Simulation summary

| crystal | case | theory | remark | ε(-1/-2) − E_VBM, GaAs [eV] |
|---|---|---|---|---|
| near-interface arsenic vacancy in the HfO2/Ga-terminated GaAs(001) stack | distance into GaAs from interface 1 of 7.6 Å, interface 1 being the upper (001) face of GaAs with cation termination, against HfO2, neighbours 4 Ga | HISS | one site in one model; one charge is only metastable; includes a wider rearrangement of the stack; the same calculation in HSE06 missed its lab check | 1.65 |